PBEsol run on monoclinic HgSSn [P2₁/m] finished: bulk modulus = 23 GPa
r2SCAN run on orthorhombic Br₄H₂LiRb [I222] finished: bulk modulus = 12 GPa
PBEsol run on tetragonal Ga₂In₅N₇ [I4̄m2] finished: bulk modulus = 148 GPa
PET-OMAD-S+D3(BJ) (machine-learned potential) run on monoclinic BaBiLi₄Sb [P2/m] finished: bulk modulus = 30 GPa
r²SCAN+rVV10 run on monoclinic HfNbSe₃Te [Pm] finished: bulk modulus = 37 GPa
PBEsol run on Ca2MgZnN [P4/mmm] finished: bulk modulus = 57 GPa
PET-MAD-S 1.6 (machine-learned potential) run on tetragonal MoTa₈ [I4/mmm] finished: bulk modulus = 145 GPa
rev-vdW-DF2 run on AlSiTe [C2/m] finished: bulk modulus = 33 GPa